diamond cubic Si, silicon vacancy next to a substitutional gallium impurity (V_Si–Ga_Si), charge -1, spin 1, about C3v symmetry, nucleus: Si with 3 Si at 2.37 Å, with the most spin, mean of 3 alike | DD-PBE0 on HSE06 geometries | net spin on the atom (in its Voronoi cell) 0.359 electrons
4H-SiC, zinc on the silicon site (Zn_Si), 4H polytype, charge 0, spin 1, on the hexagonal site of Si, about Cs symmetry, nucleus: Si with 4 C at 1.87 to 1.90 Å, 1.87 Å from the atom with the most spin | DD-PBE0 on HSE06 geometries | net spin on the atom (in its Voronoi cell) 0.009 electrons
monoclinic HfO2, nitrogen interstitial defect next to silicon on the hafnium site (N_i–Si_Hf), charge 0, spin 1/2, about C1 symmetry, nucleus: Si with 4 O at 1.68 to 1.85 Å and 1 N at 1.87 Å, part of the defect, 1.87 Å from the atom with the most spin | DD-PBE0 on HSE06 geometries (remark: this charge is never the stable one) | net spin on the atom (in its Voronoi cell) -0.003 electrons